Computed values

harmonic transition-state theory on r2SCAN+rVV10//rev-vdW-DF2 predicts that CHCCHCCH* → CHCCHCC* + H* on Ir(100) (remark: the same calculation in rev-vdW-DF2 missed its lab check on barriers) has a 200 °C forward rate constant, log10(k/s⁻¹) of 4.3, a 300 °C forward rate constant, log10(k/s⁻¹) of 5.9, a 400 °C forward rate constant, log10(k/s⁻¹) of 7.0 and a common logarithm of the rate constant of the back reaction in s⁻¹ per site, at 300 °C and unit coverages of 6.1. harmonic transition-state theory on RPBE//rev-vdW-DF2 gives the reaction chd* → cyclo[CH2CHCHCHCHCH]* + H* on Ru(0001) precovered with 3.1 Me-amd per nm² (1.59 nm² cell, Me-amd: N,N'-dimethylacetamidinate, chd: 1,3-cyclohexadiene) (remark: may be too fast, as any rise to the separated fragments isn't counted; the reactant is unbound in this method, so this means little) a 200 °C forward rate constant, log10(k/s⁻¹) of -23.9, a 300 °C forward rate constant, log10(k/s⁻¹) of -18.0 and a 400 °C forward rate constant, log10(k/s⁻¹) of -13.9.